Computed values

When Ca2AgAu4Si3 in P-4m2 is calculated with DFT (r2SCAN), the interband ε$_2$ at 0.5 eV is 63, the interband ε$_2$ at 0.75 eV is 32, the interband ε$_2$ at 1 eV is 20, the interband ε$_2$ at 1.25 eV is 17, the interband ε$_2$ at 1.5 eV is 14 and the interband ε$_2$ at 2 eV is 13.